Calculated properties

1. OH-terminated amorphous SiO<sub>2</sub> (4.1 OH nm⁻²), reaction [C2H5O]* + MoCl5 → Cl* + [C2H5O]MoCl4 at a full inhibitor layer of ethanol (bound by EtOH + OH* → C2H5O* + H2O; 3.4 per nm²), less one molecule per cell,, supercell area 1.45 nm², p<sub>gas</sub> = 10 Pa: transition-state theory on optB88-vdW//r2SCAN+rVV10 (remark: not checked against measurements; one patch of a glass that a learned potential made; the slab has a lower form; with estimated vibrations) log10(k/s⁻¹) from the adsorbed state at 400 °C 2.3